Compound  Space group  Case  Method  Remark  Result
antimony telluride  -  knocked-on tellurium atom, tetradymite structure, site with 6 Sb neighbours, 140 atoms, T = 0 K, r2SCAN+rVV10 lattice, knock-on along [-0.35 1 -0.65 0.03] at 36° to the closest bond direction, path passing 0.9 Å from the Te atom 4.2 Å ahead, one run, E_PKA = 10.9 eV  HSE06 on r2SCAN geometries  not checked against measurements  excess potential energy ΔE_pot over the pristine lattice at the trajectory's highest-energy snapshot 7.50 eV
IGZO  -  knocked-on oxygen atom, layered Ga/Zn-ordered structure (b < a < c), PKA bonded to 1 Ga and 3 In, 182-atom supercell at 0 K, recoil along [-0.93 1 -0.13], 51° from aiming at a bonded neighbour, passing 0.7 Å from the O atom 3.3 Å ahead, one trajectory after a 20.6 eV recoil  r2SCAN molecular dynamics  may be off, as a trajectory didn't conserve energy well  excess potential energy over the defect-free crystal at t = 28.31 fs 10.14 eV; excess potential energy over the defect-free crystal at t = 41.35 fs 11.44 eV; excess potential energy over the defect-free crystal at t = 62.16 fs 13.54 eV; excess potential energy over the defect-free crystal at t = 92.79 fs 15.32 eV; excess potential energy over the defect-free crystal at t = 140.37 fs 14.30 eV; excess potential energy over the defect-free crystal at t = 207.97 fs 13.26 eV
hexagonal gallium nitride  #186  knocked-on nitrogen atom, wurtzite, PKA bonded to 4 Ga, 192-atom supercell at 0 K, recoil direction [0.11 0.08 -0.19 -1], 10° from the direction to a bonded neighbor, impact parameter 0.3 Å with the Ga atom 1.9 Å ahead, single trajectory at a PKA energy of 32.6 eV  r2SCAN molecular dynamics  -  excess potential energy over the defect-free crystal at t = 2.66 fs 5.88 eV; excess potential energy over the defect-free crystal at t = 3.74 fs 14.36 eV; excess potential energy over the defect-free crystal at t = 5.52 fs 26.21 eV; excess potential energy over the defect-free crystal at t = 7.79 fs 10.85 eV; excess potential energy over the defect-free crystal at t = 11.63 fs 3.99 eV; excess potential energy over the defect-free crystal at t = 17.06 fs 10.26 eV
cubic aluminum antimonide  #216  knocked-on aluminum atom, single 14.3 eV recoil event, 4 Sb nearest neighbours, 144-atom supercell at 0 K, initial velocity ~3° from [100] and 53° from the vector to one of those neighbours, aimed to miss the Sb atom 4.7 Å ahead by 2.0 Å  r2SCAN  not checked against measurements  excess potential energy ΔE_pot over the pristine lattice at the trajectory's highest-energy snapshot 11.73 eV
disilicon dinitride oxide  -  knocked-on nitrogen atom, sinoite structure, axes c < b < a, PKA bonded to 3 Si, 200-atom supercell, 0 K, recoil about 3° off [010] and 26° from the nearest bond direction, impact parameter 0.6 Å to the N atom 2.8 Å ahead, single trajectory at 27.1 eV PKA energy  r2SCAN  not checked against measurements  excess potential energy ΔE_pot over the pristine lattice at the trajectory's highest-energy snapshot 20.74 eV
tungsten diselenide  -  knocked-on tungsten atom, 2H polytype, bonded to 6 Se, 150-atom cell at 0 K, r2SCAN+rVV10 lattice, recoil about 3° off [101̄0] and 65° from a bonded neighbour, impact parameter 1.5 Å to the W atom 2.9 Å ahead, single trajectory at 29.7 eV recoil energy  r2SCAN  not checked against measurements  excess potential energy ΔE_pot over the pristine lattice at the trajectory's highest-energy snapshot 25.44 eV
InGaAs₂  -  knocked-on arsenic atom, CuAu-ordered zinc-blende lattice, recoiling atom coordinated by 2 Ga and 2 In, 144-atom supercell at 0 K, launched along [0.53 -1 -0.79] (57° from the nearest bonded neighbour), 1.5 Å impact parameter on the In atom 4.7 Å ahead, one trajectory, recoil energy 11.9 eV  RPBE on r2SCAN geometries  not checked against measurements  excess potential energy ΔE_pot over the pristine lattice at the trajectory's highest-energy snapshot 8.68 eV